DD-PBE0 predicts that hydrogen interstitial (H_i) in amorphous In-Sc oxide with In:Sc = 5:1 (no. of sampled sites that can trap electrons: 12, Fermi level position: CBM) (remark: a learned potential made the glass; not checked against measurements) has a proportion of sites with a stable charge of +1 of 100 %.
DD-PBE0 gives an O vacancy holding one H in amorphous In-Al oxide (In:Al = 2:1) (6 sampled sites that can trap electrons, Fermi level at the conduction band minimum) (remark: a learned potential made the glass; not checked against measurements) a proportion of sites with a stable charge of +1 of 83 % and a proportion of sites with a stable charge of -1 of 17 %.
HSE06 (relaxed in HSE06) predicts that an O vacancy holding one H in amorphous In-Sn-Zn oxide (In:Sn:Zn = 3:1:2) (11 sampled sites that can trap electrons, Fermi level at the conduction band minimum) (remark: a learned potential made the glass; not checked against measurements) has a proportion of sites with a stable charge of +1 of 100 %.